Relaxed structures from a DFT study of the reaction (CH3)2NNH2* → N(CH3)2* + NH2* on Ir(111) precovered with 3.1 acac per nm²

They can include metastable forms and reference structures, such as a clean host or a free molecule. Learned potentials proposed many of the starting structures, and made any amorphous part.

A slab (C25H35Ir150O10), relaxed in rev-vdW-DF2 with the first 100 atoms held:
220
Lattice="13.643 0 0 -6.8215 11.8152 0 0 0 30" pbc="T T F"
Ir 1.364 0.788 6
Ir 4.093 0.788 6
Ir 6.821 0.788 6
Ir 9.55 0.788 6
Ir 12.279 0.788 6
Ir 0 3.151 6
Ir 2.729 3.151 6
Ir 5.457 3.151 6
Ir 8.186 3.151 6
Ir 10.914 3.151 6
Ir -1.364 5.514 6
Ir 1.364 5.514 6
Ir 4.093 5.514 6
Ir 6.822 5.514 6
Ir 9.55 5.514 6
Ir -2.729 7.877 6
Ir 0 7.877 6
Ir 2.729 7.877 6
Ir 5.457 7.877 6
Ir 8.186 7.877 6
Ir -4.093 10.24 6
Ir -1.364 10.24 6
Ir 1.364 10.24 6
Ir 4.093 10.24 6
Ir 6.822 10.24 6
Ir 0 0 8.228
Ir 2.729 0 8.228
Ir 5.457 0 8.228
Ir 8.186 0 8.228
Ir 10.914 0 8.228
Ir -1.364 2.363 8.228
Ir 1.364 2.363 8.228
Ir 4.093 2.363 8.228
Ir 6.822 2.363 8.228
Ir 9.55 2.363 8.228
Ir -2.729 4.726 8.228
Ir 0 4.726 8.228
Ir 2.729 4.726 8.228
Ir 5.457 4.726 8.228
Ir 8.186 4.726 8.228
Ir -4.093 7.089 8.228
Ir -1.364 7.089 8.228
Ir 1.364 7.089 8.228
Ir 4.093 7.089 8.228
Ir 6.821 7.089 8.228
Ir -5.457 9.452 8.228
Ir -2.729 9.452 8.228
Ir 0 9.452 8.228
Ir 2.729 9.452 8.228
Ir 5.457 9.452 8.228
Ir 0 1.575 10.456
Ir 2.729 1.575 10.456
Ir 5.457 1.575 10.456
Ir 8.186 1.575 10.456
Ir 10.914 1.575 10.456
Ir -1.364 3.938 10.456
Ir 1.364 3.938 10.456
Ir 4.093 3.938 10.456
Ir 6.822 3.938 10.456
Ir 9.55 3.938 10.456
Ir -2.729 6.301 10.456
Ir 0 6.301 10.456
Ir 2.729 6.301 10.456
Ir 5.457 6.301 10.456
Ir 8.186 6.301 10.456
Ir -4.093 8.665 10.456
Ir -1.364 8.665 10.456
Ir 1.364 8.665 10.456
Ir 4.093 8.665 10.456
Ir 6.821 8.665 10.456
Ir -5.457 11.027 10.456
Ir -2.729 11.027 10.456
Ir 0 11.027 10.456
Ir 2.729 11.027 10.456
Ir 5.457 11.027 10.456
Ir 1.364 0.788 12.684
Ir 4.093 0.788 12.684
Ir 6.821 0.788 12.684
Ir 9.55 0.788 12.684
Ir 12.279 0.788 12.684
Ir 0 3.151 12.684
Ir 2.729 3.151 12.684
Ir 5.457 3.151 12.684
Ir 8.186 3.151 12.684
Ir 10.914 3.151 12.684
Ir -1.364 5.514 12.684
Ir 1.364 5.514 12.684
Ir 4.093 5.514 12.684
Ir 6.822 5.514 12.684
Ir 9.55 5.514 12.684
Ir -2.729 7.877 12.684
Ir 0 7.877 12.684
Ir 2.729 7.877 12.684
Ir 5.457 7.877 12.684
Ir 8.186 7.877 12.684
Ir -4.093 10.24 12.684
Ir -1.364 10.24 12.684
Ir 1.364 10.24 12.684
Ir 4.093 10.24 12.684
Ir 6.822 10.24 12.684
Ir 5.45 0.011 14.897
Ir 9.535 2.34 14.946
Ir 12.27 2.348 14.899
Ir 1.341 2.353 14.902
Ir 4.076 2.363 14.877
Ir 6.834 2.364 14.9
Ir -2.72 4.717 14.939
Ir -0.007 4.733 14.899
Ir 2.718 4.732 14.871
Ir 5.466 4.724 14.872
Ir 8.224 4.721 14.928
Ir -4.081 7.077 14.935
Ir -1.369 7.093 14.936
Ir 1.355 7.102 14.918
Ir 4.092 7.1 14.893
Ir 6.837 7.084 14.88
Ir 8.187 9.444 14.934
Ir -2.728 9.475 14.938
Ir -0.007 9.46 14.93
Ir 2.738 9.456 14.891
Ir 5.463 9.456 14.917
Ir -4.101 11.803 14.917
Ir 1.372 11.809 14.945
Ir 4.104 11.796 14.929
Ir -6.819 11.808 14.963
Ir 5.438 6.258 17.042
Ir 2.699 1.598 17.06
Ir 8.152 1.574 17.134
Ir 10.906 1.551 17.112
Ir 5.418 1.661 17.056
Ir 9.531 3.927 17.15
Ir -1.304 3.958 17.053
Ir 1.407 3.958 17.051
Ir 4.086 3.964 17.055
Ir 6.814 4 17.053
Ir -2.726 6.285 17.131
Ir 2.744 6.276 17.054
Ir 4.107 8.635 17.105
Ir 6.792 8.62 17.062
Ir -4.085 8.678 17.116
Ir -1.379 8.657 17.093
Ir 1.368 8.666 17.063
Ir -0.004 11.022 17.072
Ir 5.467 11.027 17.127
Ir -0.016 1.612 17.215
Ir 0.025 6.307 17.19
Ir 8.186 6.341 17.205
Ir -5.408 11.03 17.16
Ir 2.731 10.977 17.206
Ir -2.681 11.126 17.24
O -0.852 3.666 19.012
O 6.828 8.103 19.036
O 1.563 9.015 19.023
O -0.389 11.086 19.043
C 5.334 1.384 19.129
C 11.341 1.766 19.149
C -0.836 2.283 19.133
C 8.007 7.362 19.124
C 2.6 9.922 19.136
O -2.541 6 19.238
C -4.47 8.391 19.153
O -1.23 8.637 19.174
C 3.907 9.055 19.159
O 5.546 10.782 19.232
C -1.625 11.667 19.156
O 7.727 1.747 19.259
O 9.779 3.63 19.269
C -0.178 6.487 19.323
O -5.324 10.672 19.302
H 4.445 1.854 19.572
H 11.335 0.804 19.673
C 6.56 1.946 19.703
H -3.603 7.963 19.68
H 3.689 8.132 19.722
C 10.396 2.691 19.822
C -1.45 5.865 19.843
C -0.466 7.879 19.814
C 4.97 9.817 19.8
H 0.683 6.065 19.863
C -4.933 9.623 19.858
H 7.053 5.708 20.096
H 1.055 2.267 20.157
H 8.837 5.694 20.23
C 7.945 6.334 20.239
H 1.447 11.402 20.185
H 0.147 0.731 20.281
C 0.054 1.825 20.276
C 2.372 10.833 20.328
H -2.498 10.119 20.368
C -2.352 11.203 20.402
H 3.212 11.522 20.468
H -3.313 11.721 20.506
H 5.622 3.551 20.751
C 6.423 2.813 20.924
H -0.363 2.155 21.248
H 7.36 3.333 21.151
C -1.486 5.322 21.243
H 7.868 6.828 21.228
C -0.092 8.329 21.199
H 0.118 9.404 21.161
C 5.27 9.576 21.249
H 2.276 10.222 21.247
C 10.13 2.474 21.287
H -1.724 11.435 21.287
H 9.48 1.588 21.378
H -0.624 4.666 21.416
H -2.421 4.782 21.412
H 5.68 8.56 21.353
C -4.954 9.599 21.365
H 0.777 7.778 21.581
H 5.981 10.316 21.633
H 9.609 3.332 21.73
H 7.921 8.887 21.699
H 6.112 2.197 21.785
H 11.06 2.258 21.834
H -3.992 9.235 21.754
H 4.339 9.613 21.835
H -5.173 10.593 21.773
H -0.941 8.175 21.887
H -1.431 6.149 21.97
